Task: estimate the transition-state theory on r²SCAN+rVV10 (no better than guessing on published processes) result for the initial uptake of MoCl5 after the inhibitor trimethylamine (100 Pa; a layer with a one-molecule gap in each cell wherever it stays) on clean W(110) vs. a-Si3N4 bearing 4.3 NH2/nm² and 4.3 NH/nm² (precursor partial pressure 10 Pa) (remark: this method missed its lab check on sticking probabilities; first steps on ideal surfaces, not a film's selectivity; one patch of a glass that a learned potential made; the slab has a lower form; this approach missed its lab check on selectivity; uptake on Si3N4 may be too high; uptake on W(110) is rough).
Answer: log10 of the uptake selectivity for W(110) over Si3N4 (ratio of rates) at 250 °C 0.0, log10 of the uptake selectivity for W(110) over Si3N4 (ratio of rates) at 400 °C 0.1 and log10 of the uptake selectivity for W(110) over Si3N4 (ratio of rates) at 550 °C 0.5